Simulation summary

We ran MACE-MPA-0 (machine-learned potential) on NbCo3 [Pmmn] and found that its shear modulus (Hill average) is 81.20 GPa, its Young's modulus (Hill average) is 216.8 GPa, its Poisson's ratio (Hill average) is 0.335, its longitudinal speed of sound in a polycrystal is 6.002 km/s, its transverse speed of sound in a polycrystal is 2.989 km/s and its elastic Debye temperature is 432.4 K.

We ran MACE-MPA-0 (machine-learned potential) on Al₅CoRu₄ [No. 123] and found that its shear modulus (Hill average) is 118.3 GPa, its Young's modulus (Hill average) is 293.7 GPa, its elastic constant C11 is 343.1 GPa, its elastic constant C12 is 110.4 GPa, its elastic constant C13 is 110.4 GPa and its elastic constant C33 is 353.6 GPa.

When Au6Ag2In [C2/m] is calculated with PET-OMAD-S (machine-learned potential), the shear modulus (Hill average) is 25.12 GPa, the Young's modulus (Hill average) is 71.02 GPa, the Poisson's ratio (Hill average) is 0.413, the longitudinal speed of sound in a polycrystal is 3.245 km/s, the transverse speed of sound in a polycrystal is 1.246 km/s and the elastic Debye temperature is 162.8 K.

We ran MACE-MPA-0 (machine-learned potential) on CoFeMn₂ [No. 139] and found that its shear modulus (Hill average) is 95.15 GPa, its Young's modulus (Hill average) is 218.3 GPa, its elastic constant C11 is 154.0 GPa, its elastic constant C12 is 52.98 GPa, its elastic constant C13 is 81.77 GPa and its elastic constant C33 is 212.7 GPa.

We ran MACE-MPA-0+D3(BJ) (machine-learned potential) on Al₆P₅Sb [No. 5] and found that its shear modulus (Hill average) is 41.96 GPa, its Young's modulus (Hill average) is 109.7 GPa, its Poisson's ratio (Hill average) is 0.307, its Vickers hardness (empirical estimate) is 6.336 GPa, its longitudinal speed of sound in a polycrystal is 7.284 km/s and its transverse speed of sound in a polycrystal is 3.842 km/s.

When Cu₇Ni₂ [No. 162] is calculated with PET-OMat-S (machine-learned potential), the shear modulus (Hill average) is 61.01 GPa, the Young's modulus (Hill average) is 162.1 GPa, the elastic constant C11 is 262.2 GPa, the elastic constant C12 is 115.0 GPa, the elastic constant C13 is 95.70 GPa and the elastic constant C33 is 278.9 GPa.

When MgBaSi [No. 62] is calculated with DFT-r2SCAN, the shear modulus (Hill average) is 23.29 GPa, the Young's modulus (Hill average) is 57.41 GPa, the Poisson's ratio (Hill average) is 0.233, the longitudinal speed of sound in a polycrystal is 4.205 km/s, the transverse speed of sound in a polycrystal is 2.482 km/s and the elastic Debye temperature is 270.3 K.

When Ir₃Ru₇ [No. 187] is calculated with PET-MAD-S 1.6 (machine-learned potential), the shear modulus (Hill average) is 149.3 GPa, the Young's modulus (Hill average) is 377.2 GPa, the elastic constant C11 is 483.9 GPa, the elastic constant C12 is 151.9 GPa, the elastic constant C13 is 143.5 GPa and the elastic constant C33 is 542.8 GPa.

When ordered In₀.₈₇₅Al₀.₁₂₅P₀.₁₂₅Sb₀.₈₇₅ [No. 6] is calculated with PET-OMat-S (machine-learned potential), the shear modulus (Hill average) is 16.92 GPa, the Young's modulus (Hill average) is 44.18 GPa and the Poisson's ratio (Hill average) is 0.305.

We ran SevenNet-0 (machine-learned potential) on AuZr₄As [No. 124] and found that its shear modulus (Hill average) is 7.05 GPa, its Young's modulus (Hill average) is 20.47 GPa, its elastic constant C11 is 139.7 GPa, its elastic constant C12 is 108.9 GPa, its elastic constant C13 is 104.7 GPa and its elastic constant C33 is 89.17 GPa.

We ran DFT-PBEsol on AlCdAsSe [No. 160] and found that its shear modulus (Hill average) is 26.11 GPa, its Young's modulus (Hill average) is 68.62 GPa, its elastic constant C11 is 99.05 GPa, its elastic constant C12 is 41.60 GPa, its elastic constant C13 is 39.14 GPa and its elastic constant C33 is 117.1 GPa.

We ran DFT-PBEsol on Si2Ge [P43212] and found that its shear modulus (Hill average) is 55.65 GPa, its Young's modulus (Hill average) is 132.5 GPa, its elastic constant C11 is 187.6 GPa, its elastic constant C12 is 23.87 GPa, its elastic constant C13 is 34.11 GPa and its elastic constant C33 is 102.7 GPa.

We ran PET-OMAD-S+D3(BJ) (machine-learned potential) on In5NP3As [Cm] and found that its shear modulus (Hill average) is 31.06 GPa, its Young's modulus (Hill average) is 81.87 GPa, its Poisson's ratio (Hill average) is 0.318, its Vickers hardness (empirical estimate) is 4.690 GPa, its longitudinal speed of sound in a polycrystal is 4.608 km/s and its transverse speed of sound in a polycrystal is 2.381 km/s.

We ran PET-OMat-S (machine-learned potential) on NiCr₄V₅ [No. 123] and found that its shear modulus (Hill average) is 42.23 GPa, its Young's modulus (Hill average) is 118.4 GPa, its elastic constant C11 is 321.8 GPa, its elastic constant C12 is 147.5 GPa, its elastic constant C13 is 138.9 GPa and its elastic constant C33 is 318.8 GPa.

We ran MACE-MPA-0+D3(BJ) (machine-learned potential) on NiBeMg₅O₈ [No. 71] and found that its shear modulus (Hill average) is 84.00 GPa, its Young's modulus (Hill average) is 210.7 GPa, its highest zone-centre vibration of the computed cell is 607.0 cm⁻¹, its Poisson's ratio (Hill average) is 0.254, its longitudinal speed of sound in a polycrystal is 8.238 km/s and its transverse speed of sound in a polycrystal is 4.731 km/s.

We ran BEEF-vdW on Ga₂Te₂S₃ [No. 12] and found that its shear modulus (Hill average) is 8.89 GPa, its Young's modulus (Hill average) is 21.61 GPa and its Poisson's ratio (Hill average) is 0.216.

When Ir₂CaSiGe [No. 107] is calculated with PET-OMat-S (machine-learned potential), the shear modulus (Hill average) is 75.56 GPa, the Young's modulus (Hill average) is 189.1 GPa, the elastic constant C11 is 250.4 GPa, the elastic constant C12 is 94.35 GPa, the elastic constant C13 is 69.59 GPa and the elastic constant C33 is 190.2 GPa.

When Ag₃Na₉Sb₄O₁₆ [No. 3] is calculated with SevenNet-0 (machine-learned potential), the shear modulus (Hill average) is 23.61 GPa, the Young's modulus (Hill average) is 61.00 GPa, the highest zone-centre vibration of the computed cell is 614.7 cm⁻¹, the Poisson's ratio (Hill average) is 0.292, the longitudinal speed of sound in a polycrystal is 4.045 km/s and the transverse speed of sound in a polycrystal is 2.192 km/s.

When V₂Nb₂Ta₃N₇ [No. 156] is calculated with PET-OMat-S (machine-learned potential), the shear modulus (Hill average) is 210.0 GPa, the Young's modulus (Hill average) is 516.8 GPa, the elastic constant C11 is 600.3 GPa, the elastic constant C12 is 171.2 GPa, the elastic constant C13 is 149.3 GPa and the elastic constant C33 is 748.1 GPa.

When Sr4CaCdN2Bi2 [P4/mmm] is calculated with DFT-PBEsol, the shear modulus (Hill average) is 39.81 GPa, the Young's modulus (Hill average) is 95.49 GPa, the elastic constant C11 is 104.0 GPa, the elastic constant C12 is 16.21 GPa, the elastic constant C13 is 31.38 GPa and the elastic constant C33 is 112.9 GPa.

We ran EAM (force field) on Fe2PtCoNi5 [Cm] and found that its shear modulus (Hill average) is 61.73 GPa, its Young's modulus (Hill average) is 166.0 GPa, its highest zone-centre vibration of the computed cell is 301.8 cm⁻¹, its energy of mixing from Fe2PtNi6 and Fe2PtCo6 in the C2/m structure is 0.333 meV/atom, its Poisson's ratio (Hill average) is 0.344 and its longitudinal speed of sound in a polycrystal is 4.905 km/s.

We ran PET-MAD-S 1.6 (machine-learned potential) on dipotassium polonide (K₂Po) [No. 225] and found that its shear modulus (Hill average) is 6.74 GPa, its Young's modulus (Hill average) is 17.07 GPa, its elastic constant C11 is 21.99 GPa, its elastic constant C12 is 7.28 GPa, its elastic constant C44 is 6.36 GPa and its Poisson's ratio (Hill average) is 0.267.

When Na₂FrAsS₄ [No. 121] is calculated with PET-MAD-S 1.6 (machine-learned potential), the shear modulus (Hill average) is 5.70 GPa, the Young's modulus (Hill average) is 15.82 GPa, the elastic constant C11 is 40.99 GPa, the elastic constant C12 is 23.61 GPa, the elastic constant C13 is 15.26 GPa and the elastic constant C33 is 29.31 GPa.

We ran MACE-MPA-0 (machine-learned potential) on Cu4Ge2Te5Se [P1] and found that its shear modulus (Hill average) is 16.48 GPa, its Young's modulus (Hill average) is 43.97 GPa, its highest zone-centre vibration of the computed cell is 211.8 cm⁻¹, its energy of mixing from Cu2GeSe3 and Cu2GeTe3 in the Cmc21 structure is 0.483 meV/atom, its Poisson's ratio (Hill average) is 0.334 and its longitudinal speed of sound in a polycrystal is 3.391 km/s.

We ran EAM (force field) on AlPd₇Ag [No. 44] and found that its shear modulus (Hill average) is 42.91 GPa, its Young's modulus (Hill average) is 118.4 GPa, its highest zone-centre vibration of the computed cell is 274.9 cm⁻¹, its energy of mixing from Pd8Al and Ag8Al in the I4/mmm structure is 22.70 meV/atom, its Poisson's ratio (Hill average) is 0.380 and its longitudinal speed of sound in a polycrystal is 4.543 km/s.

When Fe4Co5Al3 [Imm2] is calculated with EAM (force field), the shear modulus (Hill average) is 67.71 GPa, the Young's modulus (Hill average) is 179.1 GPa, the highest zone-centre vibration of the computed cell is 358.4 cm⁻¹, the energy of mixing from Fe3Al and Co3Al in the Fm-3m structure is -21.27 meV/atom, the Poisson's ratio (Hill average) is 0.323 and the longitudinal speed of sound in a polycrystal is 6.170 km/s.

We ran MACE-MPA-0 (machine-learned potential) on VCo3Ni4 [I4/mmm] and found that its shear modulus (Hill average) is 120.8 GPa, its Young's modulus (Hill average) is 308.7 GPa, its elastic constant C11 is 334.7 GPa, its elastic constant C12 is 192.8 GPa, its elastic constant C13 is 159.2 GPa and its elastic constant C33 is 393.2 GPa.

When spinel cadmium aluminum oxide is calculated with DFT-r2SCAN, the shear modulus (Hill average) is 71.55 GPa, the Young's modulus (Hill average) is 191.3 GPa, the elastic constant C11 is 249.2 GPa, the elastic constant C12 is 169.2 GPa, the elastic constant C44 is 105.6 GPa and the Poisson's ratio (Hill average) is 0.337.

When CsRbFeH4 [I-4m2] is calculated with MACE-MPA-0 (machine-learned potential), the shear modulus (Hill average) is 5.36 GPa, the Young's modulus (Hill average) is 14.24 GPa, the highest zone-centre vibration of the computed cell is 1633 cm⁻¹, the energy of mixing from Cs2FeH4 and Rb2FeH4 in the I4/mmm structure is 7.130 meV/atom, the Poisson's ratio (Hill average) is 0.328 and the longitudinal speed of sound in a polycrystal is 2.706 km/s.

We ran SevenNet-l3i5 (machine-learned potential) on NiCo₂Rh [No. 139] and found that its shear modulus (Hill average) is 93.38 GPa, its Young's modulus (Hill average) is 248.3 GPa, its elastic constant C11 is 314.8 GPa, its elastic constant C12 is 241.5 GPa, its elastic constant C13 is 190.5 GPa and its elastic constant C33 is 314.4 GPa.

When ordered Cu₂MgSi₀.₅Ge₀.₅Se₁.₅S₂.₅ [No. 8] is calculated with PET-OMAD-S+D3(BJ) (machine-learned potential), the shear modulus (Hill average) is 23.77 GPa, the Young's modulus (Hill average) is 64.81 GPa, the highest zone-centre vibration of the computed cell is 500.6 cm⁻¹, the energy of mixing from Cu4Mg2SiGeS8 and Cu4Mg2SiGeSe8 in the Amm2 structure is 2.124 meV/atom, the Poisson's ratio (Hill average) is 0.363 and the longitudinal speed of sound in a polycrystal is 5.037 km/s.

When ordered Hf₀.₅Ti₀.₅Au₄Zn₃ [No. 65] is calculated with MACE-MPA-0 (machine-learned potential), the shear modulus (Hill average) is 22.55 GPa, the Young's modulus (Hill average) is 63.22 GPa, the highest zone-centre vibration of the computed cell is 166.4 cm⁻¹, the Poisson's ratio (Hill average) is 0.402, the longitudinal speed of sound in a polycrystal is 3.180 km/s and the transverse speed of sound in a polycrystal is 1.288 km/s.